Calculated properties

InGa25N4 [R-3m, #166] | r2SCAN | elastic shear modulus: 39 GPa | elastic modulus: 100 GPa
Zn2TiSnN4 [Pmn21, #31] | r2SCAN | net magnetization: 0.0 μ_B/atom
K3BaPr4CuSeS8 [Pmm2] | HSE06 (remark: 4f levels left out) | computed VBM–CBM gap: 0.9 eV
MgSb(AsF3)(BF4)2F3 [R3, #146] | rev-vdW-DF2 | computed VBM–CBM gap: 4.6 eV